First-principles data

compound  symmetry  method  static dielectric constant  observed
Al$_{2}$FeO$_{4}$  #141  r2SCAN+U and HSE06  11.2  -
Hg$_{2}$INaO$_{2}$  #180  DFT-r2SCAN  9.6  -
SiP2Se6  R3  r2SCAN and r2SCAN+rVV10  11.5  -
CuGa5S8  P-42m  DFT-r2SCAN  9.4  -
BaGe$_{4}$O$_{9}$  #150  DFT-r2SCAN  10.5  -
NbCoSn  F-43m  DFT-r2SCAN  34.2  -
BGO (Bi$_{4}$Ge$_{3}$O$_{12}$)  -  DFT-r2SCAN  15.5  static permittivity 16 (cubic, single crystal, clamped)
CrGeLaO$_{5}$  #55  r2SCAN+U and HSE06  12.3  -
NiO$_{4}$Te  #14  r2SCAN+U and HSE06  11.4  -
CaNbO$_{7}$Si$_{2}$  #5  r2SCAN and HSE06  10.7  -
hemimorphite (Zn$_{4}$Si$_{2}$O$_{7}$(OH)$_{2}$·H$_{2}$O)  -  DFT-r2SCAN  5.8  -
As$_{4}$FeSi$_{4}$  #1  DFT-r2SCAN  19.2  -
AlFO$_{4}$Se  #15  DFT-r2SCAN  6.2  -
BeO  F-43m  DFT-r2SCAN  6.9  BeO (wurtzite, P63mc): static permittivity 6.5 (293 K, at 1 MHz)
NaPt$_{2}$Se$_{3}$  #186  DFT-r2SCAN  14.1  -
KLaSe$_{4}$Si  #4  r2SCAN and r2SCAN+rVV10  10.6  -
F$_{13}$Na$_{5}$Zr$_{2}$  #12  DFT-r2SCAN  6.6  -
NiP$_{4}$Si$_{3}$  #121  DFT-r2SCAN  18.7  -
O$_{2}$STb$_{2}$  #164  DFT-r2SCAN  13.0  -
CrF$_{6}$NaSr  #14  r2SCAN+U and HSE06  8.1  -
S$_{3}$Sb$_{2}$  #12  r2SCAN and r2SCAN+rVV10  46.7  S3Sb2 (stibnite, Pnma): static permittivity 15 (in the basal plane, 298 K, at 1 kHz)
Ir$_{4}$O$_{19}$Sr$_{7}$  #2  r2SCAN and HSE06  20.7  -
CdMgS$_{2}$  #33  DFT-r2SCAN  7.5  -
La$_{6}$O$_{12}$Rh  #148  r2SCAN and HSE06  26.6  -
CsK$_{2}$Sb  #225  r2SCAN and r2SCAN+rVV10  13.3  -
YNbIr2Sb2  Pmn21  DFT-r2SCAN  22.8  -
CoP$_{3}$Si$_{3}$  #4  DFT-r2SCAN  19.6  -
CuMoO$_{4}$  #2  r2SCAN and HSE06  10.2  -
CsPt2Se3  R-3m  r2SCAN and r2SCAN+rVV10  10.2  -
stannite CuInS$_{4}$Zn$_{2}$  -  DFT-r2SCAN  9.6  -
Ca$_{3}$O$_{5}$Si  #186  DFT-r2SCAN  10.0  -
CoOSeSr  #186  r2SCAN and HSE06  9.0  -